{"formula": "(11-20)-oriented Mg2Pb3S3Se2 surface", "sg": "R3m, rhombohedral", "case": "d_slab = 4.0 Å", "xc": "HSE", "theoretical smallest direct gap [eV]": 3.158}
{"formula": "ordered Mg0.25Cd0.25Zn0.5Te", "sg": "Amm2, orthorhombic", "case": "Zn-site Ga, substituted fraction x = 1/8", "xc": "GGA-PBEsol", "theoretical widest gap near the Fermi level [eV]": 0.787, "theoretical gap between filled and empty levels [eV]": 0.000}
{"formula": "(010)-oriented ordered Cd0.8Hg0.2S0.8Se0.2 surface", "sg": "Imm2, orthorhombic", "case": "d_slab = 4.2 Å", "xc": "HSE", "theoretical band gap [eV]": 2.5}
{"formula": "(001)-oriented CdSe surface", "sg": "P42/mnm, tetragonal", "case": "d_slab = 8.6 Å", "xc": "HSE", "mean distance to the nearest neighbour [Å]": 2.571, "distance between the film's outermost nuclei [Å]": 6.913, "shortest distance between two atoms [Å]": 2.557}
{"formula": "TaV5C6", "sg": "C2/m", "xc": "HSE", "density of states within about 0.4 eV of the Fermi level [states/eV per atom]": 0.409}
{"formula": "La8PtPd5", "sg": "I-4, tetragonal", "case": "neutral La vacancy (next to 2 Pd and 1 Pt), pure-element reservoirs, 28-atom supercell", "xc": "MS-PBEl", "remark": "doubtful: it includes the strain energy of another functional's geometry", "defect formation energy [eV]": 1.9}
{"formula": "RhCu5", "case": "slab cut parallel to the (010) plane, around 7 angstroms thick, outermost copper swapped out for platinum", "xc": "GGA-PBEsol", "work function [eV]": 5.6}
{"formula": "Y4Zr3O12", "sg": "P-1, triclinic", "xc": "r²SCAN-L", "remark": "doubtful: it includes the strain energy of another functional's geometry", "energy of formation [eV/atom]": -3.8}